1. ilmenite-type ZnTiO3 (R-3): G0W0 with the Bethe-Salpeter equation (from r²SCAN) calculated Eg^opt (G0W0+BSE) 4.61 eV, G0W0-BSE energy of the first direct exciton 4.63 eV, calculated Eb of the optical-gap exciton 0.51 eV; vs lab value: band gap 3.1 eV
2. Ba2HfO4 (I4/mmm), (001) surface: r2SCAN IP 3.8 eV
3. Tm2CdGe2 (P4/mbm), (221) surface: r2SCAN specific surface energy 1.2 J/m2
4. Mg5Te4S (I-4), temperature: 600, bands: hse06, carriers: electrons, doping: 19: r²SCAN's bands fitted to HSE06's (with spin-orbit coupling) Eg used (HSE06+SOC) 3.05 eV
5. Ti2GaGe3 (Amm2): PBEsol with the coupling to phonons electronic heat capacity coefficient γel 5.55 mJ/(mol K²)
6. La5AsS4 (I4/mmm): r2SCAN cell volume per atom 26 A^3/atom
7. monoclinic SrLaMgTaO6 (P2_1), (11-1) surface: r2SCAN specific surface energy 1.4 J/m2
8. cubic HfTi2N4 (Fd-3m): r2SCAN cell volume per atom 12 A^3/atom
9. tetragonal ordered CuIn0.5Al0.5Se2 (I-4): HSE06 calculated Eg (direct) 1.51 eV
10. Bi4Sb3Te (Pm): vdW-DF-cx cell volume per atom 32 A^3/atom
11. trigonal Ba3Ge6O9N4 (P3): HSE06 calculated VBM–CBM gap 4.8 eV
12. BaFe2O4 (Cmc21): r²SCAN+U highest Γ-point phonon frequency without LO–TO splitting 777 1/cm, strength of the most intense infrared absorption line normalised to the summed strength of all lines 22 %, integrated molar absorption coefficient of the strongest IR line 1005 km/mol per formula unit, total IR intensity per unit volume 41.17 km/mol per Å³, ν (strongest IR line) 609 1/cm
13. tetragonal ordered Mg0.6Hg0.4Se (I-4m2): r²SCAN+rVV10 ρ_calc 5.31 g cm⁻³, energy above the convex hull of competing phases 32 meV atom⁻¹, cohesive energy of the solid 3.00 eV atom⁻¹
14. tetragonal AgCuHgGeSe4 (I-4), temperature: 300: HSE06 HSE06 lattice thermal conductivity κ_lat in the c direction at 300 K from the phonon Boltzmann equation 0.98 W/mK
15. rhombohedral HgHfS2 (R-3m): r²SCAN+D4 bulk modulus 26 GPa
16. TiOBr (Pmmn): r²SCAN+D4 ρ_calc 4.22 g cm⁻³, energy above the convex hull of competing phases 16 meV atom⁻¹; vs lab value: density 4.22 g/cm³ (293 K, pycnometry)